Crystal	Space group	Case	Method	Result
Zn16GaGe15N32	P1, triclinic	-	DFT (r2SCAN)	E_form -0.32 eV/atom
Ti4PbC3	R-3m, rhombohedral	-	DFT (r2SCAN)	net magnetization 0.00 μ_B/atom
HfTi3Si4	Pm, monoclinic	-	DFT (r2SCAN)	E_form -0.80 eV/atom
Sc4Ti3WN8	R-3m, rhombohedral	(01-12) surface	RPBE	oxygen adsorption energy calculated with the RPBE functional -1.36 eV; ΔE_OH* (RPBE) -0.97 eV; DFT-RPBE adsorption energy of atomic oxygen minus that of OH -0.39 eV
W2Cd	Cmme, orthorhombic	-	DFT (r2SCAN)	E_form 0.23 eV/atom
Zn2BeSe3	Cc, monoclinic	H_{i} center	the study of a defect (r2SCAN, against HSE06's band edges)	defect formation energy for a midgap Fermi level, minimized over the allowed atomic chemical potentials 2.42 eV
Ba2S	P-3m1, trigonal	-	DFT (r2SCAN)	net magnetization 0.00 μ_B/atom
Si	C2/m, monoclinic	-	DFT (r2SCAN)	energy relative to competing phases 104 meV atom⁻¹